Simulation summary

## Co5Ni4Cu3 in Cm, no. 8
r2SCAN meta-GGA results
magnetic moment: 1.0 μB per atom

## TaPtZn2 in P4mm, no. 99, (110)-oriented surface, 4.0-Å-thick slab
HSE03+SOC results
theoretical band gap: 0.0 eV

## YRh2As2 in P4/nmm, no. 129, (100)-oriented surface, 8.3-Å-thick slab
DFT-LDA results
remark: doubtful: it includes the strain energy of another functional's geometry
surface energy σ: 1.3 J/m2

## Hf3ZrS2Se6 in P3m1
r2SCAN+D3(BJ) results
theoretical maximum gap around the Fermi energy: 0.622 eV
theoretical HOMO-LUMO gap: 0.622 eV

## Ni3CuAl4 in Im-3m, no. 229, neutral Al-on-Cu antisite (Al_{Cu}), 32-atom supercell
r2SCAN+rVV10 results
density of states within about 0.4 eV of the Fermi energy: 0.298 states/eV per atom

## Ti2VSi2 in P4/mbm, (100) surface, 6.4 Å film
PBEsol+SOC results
magnetic moment: 0.4 μB per atom

## Hf2TiNi4Ge4 in Immm, no. 71, neutral Ni-on-Ge antisite (Ni_{Ge}) (9-fold site), 33-atom simulation cell, with respect to the elemental phases
DFT-LDA results
remark: doubtful: it includes the strain energy of another functional's geometry
defect formation enthalpy ΔH_f: 2.0 eV

## Ga2AlAs3 in P3m1, no. 156
r2SCAN meta-GGA results
theoretical maximum gap around the Fermi energy: 1.255 eV
theoretical HOMO-LUMO gap: 1.255 eV

## Ta4VS8 in Cm
DFT (PBEsol) results
remark: doubtful: the cell and its end members may not have kept one structure
formation energy referenced to the C2/m phases of V5S8 and Ta5S8: 10.78 meV/atom

## eta-AuSn4 in Ccce, no. 68
HSE06 hybrid DFT results
density of states within about 0.2 eV of the Fermi energy: 0.377 states/eV per atom

## Sr5Mg in R32, no. 155, Sr-site Zr (Zr_{Sr}) (next to 3 Mg and 9 Sr), 1/20 substitution
DFT (PBEsol) results
substitution energy E_sub: 2.1 eV

## Ag8Ga2Sb in C2/m, no. 12
PBEsol+D3(BJ) results
theoretical band gap: 0.0 eV

## AuIn6Bi2 in P2/m, no. 10, (100)-oriented surface, 13.4-Å-thick slab
r2SCAN meta-GGA results
average nearest-neighbor distance ⟨d_NN⟩: 2.916 Å
height difference between the highest and lowest nuclei in the film: 13.09 Å
smallest interatomic separation: 2.824 Å

## sphalerite (ZnS), Zn-site Ir (Ir_{Zn}), 1/16 substitution
DFT (PBEsol) results
substitution energy E_sub: 3.8 eV

## Pt2NiGa in P4/mmm, Sn substituting for Ga, 1 in 8
MACE-MPA-0 (machine-learned potential) results
substitution energy E_sub: 0.5 eV

## CoOsF6 in R-3, (11-20) surface, 5.2 Å film
LDA+U results
maximum site-projected spin moment: 2.799 μB

## RuCoCu in P-3m1, no. 164, (10-10)-oriented surface, 4.5-Å-thick slab
HSE12 results
remark: doubtful: the run may have ended in a false, metastable or unconverged electronic or spin state
density of states within about 0.2 eV of the Fermi energy: 0.368 states/eV per atom
spin polarisation near the Fermi level: 3.66 %

## Sc3Ni3LiZn2Al3 in Imm2
PET-OMat-S (machine-learned potential) results
formation energy per atom: -0.5 eV per atom

## GaB5N6 in P-62m
vdW-DF3-opt2 results
Voigt–Reuss–Hill shear modulus: 78.97 GPa
isotropic Young's modulus in the Voigt–Reuss–Hill (VRH) scheme: 197.3 GPa
maximum zone-centre phonon frequency ω_max of the modelled cell: 1455 cm⁻¹
Poisson's ratio (Voigt–Reuss–Hill average): 0.249

## A15 V3Ge in Pm-3n, As substituting for V, 1 in 24
r2SCAN meta-GGA results
lattice constant a: 4.747 Å
mean dopant-site bond length (CN = 14): 2.812 Å
ΔV_atom/V_atom: 0.673 %

## NiSe2 in I41/amd, (001) surface, 9.7 Å film
HSE06 hybrid DFT results
work function Φ: 5.2 eV

## ZrHfSi2Bi2 in P4mm, no. 99
r2SCAN meta-GGA results
lattice constant a: 3.820 Å
unit-cell edge length c: 8.776 Å
D_calc: 9.644 g/cm3
average nearest-neighbor distance ⟨d_NN⟩: 2.836 Å
mean Hf–neighbor distance (9 nearest neighbors): 2.944 Å

## Bi5SbS4Te5 in Cm, no. 8, 2D sheet, 1 ML
rVV10 results
hole effective mass (harmonic mean over directions): 0.475 m_e

## BaInP in P4/nmm, no. 129
r2SCAN meta-GGA results
volume: 33 Å³/atom